DFT results

Ga₂Ir₃Mg [P4/mmm] by r2SCAN meta-GGA → shear modulus μ 105 GPa, Young modulus 271 GPa, Poisson's ratio 0.28, density 14.6 g/cm³, modulus of hydrostatic compression 209 GPa, A_U 0.03